Q: What does LDA give for WMoO<sub>6</sub> [Cmcm] (biaxially strained by -3% in the (001) plane)?
A: The cell volume per atom is 12.9 Å³/atom.

Task: estimate the HSE06@PBE result for Al4Te2SeS [Pm] (+0.5% biaxial strain in the (100) plane).
Answer: calculated E<sub>g</sub> 2.11 eV